Computed values

According to PBE, CaYRu4 in P63mc has a volumetric mass density of 8.28 g/cc, a decomposition energy (negative if stable) of 34 meV atom⁻¹, an E_coh of 5.64 eV per atom and a total density of states (TDOS) at E_F of 1.25 per eV per atom. According to r²SCAN, AsCaLiO4 in No. 82 has a volumetric mass density of 3.61 g/cc and an E_coh of 4.86 eV per atom. According to HSE06, CaN in No. 166 has a volumetric mass density of 2.87 g/cc. According to PBEsol, RuV7 in No. 123 has a volumetric mass density of 7.35 g/cc and a total density of states (TDOS) at E_F of 1.14 per eV per atom. According to r²SCAN, Sc3Sn3Ti2 in No. 193 has a volumetric mass density of 5.64 g/cc, a decomposition energy (negative if stable) of -16 meV atom⁻¹, an E_coh of 4.55 eV per atom and a total density of states (TDOS) at E_F of 0.40 per eV per atom. At the PBEsol level, AuBr4Rb in No. 14 shows a volumetric mass density of 5.02 g/cc. Measurements on AuBr4Rb (phase not stated) find a density of 4.92 g/cm³ (pycnometry). At the r²SCAN level, HfNbBe2B2 in P63/mmc shows a volumetric mass density of 8.11 g/cc, an E_coh of 6.14 eV per atom and a total density of states (TDOS) at E_F of 0.26 per eV per atom. According to r2SCAN+U+rVV10, cubic BaFeO3 in No. 221 has a volumetric mass density of 6.51 g/cc, a decomposition energy (negative if stable) of 37 meV atom⁻¹ and a total density of states (TDOS) at E_F of 0.15 per eV per atom. Experimentally, BaFeO3 (perovskite type) has a density of 6.303 g/cm³ (X-ray cell volume). At the r2SCAN+U level, F5Mn4N in No. 65 shows a volumetric mass density of 4.27 g/cc and a decomposition energy (negative if stable) of 85 meV atom⁻¹. According to r²SCAN, cubic perovskite EuHfO3 has a volumetric mass density of 9.03 g/cc, a decomposition energy (negative if stable) of 60 meV atom⁻¹ and an E_coh of 6.97 eV per atom. According to r²SCAN, Al2Fe3Si3 in No. 2 has a volumetric mass density of 5.31 g/cc, a decomposition energy (negative if stable) of -22 meV atom⁻¹ and an E_coh of 4.69 eV per atom. At the r²SCAN level, Br3CsCu2 in No. 63 shows a volumetric mass density of 4.71 g/cc, a decomposition energy (negative if stable) of -17 meV atom⁻¹ and an E_coh of 3.02 eV per atom. According to PBE, Fe3S4 in No. 227 has a volumetric mass density of 4.63 g/cc, a decomposition energy (negative if stable) of 137 meV atom⁻¹, an E_coh of 4.24 eV per atom and a total density of states (TDOS) at E_F of 0.81 per eV per atom. As measured, it has a density of 4.079 g/cm³ (greigite, calculated from X-ray cell). At the r²SCAN level, LiMg2HgF6 in R-3 shows a volumetric mass density of 4.45 g/cc, a decomposition energy (negative if stable) of 52 meV atom⁻¹ and an E_coh of 4.23 eV per atom. According to r2SCAN+rVV10, BiCl6Cr in No. 146 has a volumetric mass density of 3.76 g/cc, a decomposition energy (negative if stable) of 21 meV atom⁻¹ and an E_coh of 3.16 eV per atom. At the r2SCAN+rVV10 level, Na2TcCl6 in R-3 shows a volumetric mass density of 2.76 g/cc and an E_coh of 3.43 eV per atom.